Calculated properties

formula & system & method & remark & result \\
\hline
self-trapped holes (a peroxide at charge +2) in amorphous Ga-Zn oxide (Ga:Zn = 1:5) & localized within a few Å of a VBM O site, initially bonded to Ga (1.89 Å), Zn (2.02 Å), Zn (2.08 Å) and Zn (2.16 Å), E$_F$ = E$_{CBM}$, vs. the perfect film & hybrid DFT (HSE06) & a learned potential made the glass; not checked against measurements, and a related check on crystals missed; a single hole may be bound too weakly; one site in one model; includes a lasting rearrangement of the glass; a lower form of another sort isn't counted & formation energy of the defect in the +1 charge state 2.43 eV \\
near-interfacial H_i defect in an a-HfO$_2$/a-Al$_2$O$_3$ stack & d = 1.0 Å into a-Al$_2$O$_3$ from interface 1, configuration 1 O at q = +1 and 1 Al + 1 Hf at q = -1, E$_F$ − E$_V$(a-HfO$_2$) = 0, H$_2$-molecule chemical potential & HISS & one site in one model; the H stays a proton, with its electrons on the stack's own atoms; not checked against measurements & formation energy, charge state 0 1.96 eV \\